Simulation summary

compound & symmetry & case & theory & remark & result \\
\hline
Zn4S3Se & P-4m2 & at 8 GPa & r2SCAN & - & relative volume variation -8.426 % \\
Rh$_{2}$GeSb & Pmc2$_{1}$, no. 26 & - & PET-OMAD-S (machine-learned potential) & without LO-TO splitting & highest optical phonon frequency at Γ 253 cm⁻¹ \\
Cd$_{3}$Zn$_{2}$S$_{4}$Te & R3m, no. 160 & - & HISS & - & electron band mass 0.19 m_e \\
intermetallic GdPdZn$_{2}$Al & Imm2, no. 44 & - & PBEsol+U+SOC & - & average DOS within approximately ±0.2 eV of the Fermi level 0.541 states/eV per atom; maximum local spin moment 6.892 Bohr magnetons; magnitude of the largest atomic orbital magnetic moment 0.002 Bohr magnetons \\
NaLaScNbO$_{6}$ & R3, no. 146 & - & r2SCAN & - & E$_{f}$ -3.3 eV/atom \\
SnGe$_{5}$N$_{8}$ & F-43m, no. 216 & +1.6% biaxial strain in the (001) plane, other dimensions held & WC & - & computed lowest direct bandgap 1.394 eV \\
strontium silver oxide SrAgO$_{2}$ & C2/m, no. 12 & +1.2% uniaxial strain along [001] & PBEsol & - & lowest optical phonon frequency at Γ (imaginary shown as negative) 65.76 cm⁻¹ \\
Cd3Zn2S4Se & R3m & - & PBEsol & doubtful & average high-frequency dielectric constant 6.734; directionally averaged long-wavelength refractive index 2.595 \\
SnBrI & C2/m, no. 12 & - & rVV10 & - & volume per atom 38 Å³ per atom \\
intermetallic Y$_{3}$RhIn$_{2}$Al$_{3}$ & P-62m, no. 189 & - & PBEsol & - & E$_{f}$ -0.7 eV/atom \\
ZrTiNb2Si2 & P4mm & - & revTPSS & - & volume per atom 17 Å³ per atom \\
ZrSiC2 & P3m1 & - & HSE06 & - & computed band gap E$_{g}$ 1.5 eV \\
lithium lutetium telluride LiLuTe$_{2}$ & R-3m, no. 166 & - & HSE06 & doubtful: it includes the strain energy of another functional's geometry & E$_{f}$ -1.5 eV/atom \\
intermetallic Y$_{6}$Co$_{4}$NiPd & I4/mmm, no. 139 & - & HSE06 & - & average DOS within approximately ±0.4 eV of the Fermi level 0.440 states/eV per atom; spin polarization near E$_{F}$ 16.37 %; maximum local spin moment 1.585 Bohr magnetons; formation energy referenced to the P4/mmm phases of Y$_{3}$Co$_{2}$Ni and Y$_{3}$Co$_{2}$Pd 6.388 meV atom⁻¹ \\
Ag2Au2SnPbO4 & C2 & - & MACE-MPA-0 (machine-learned potential) & - & speed of sound (shear waves, polycrystal) 1.138 km/s; θ$_{D}$^el 145.2 K \\
intermetallic TiIrMgAl & F-43m, no. 216 & - & evGW@r²SCAN & - & computed band gap E$_{g}$ 1.4 eV \\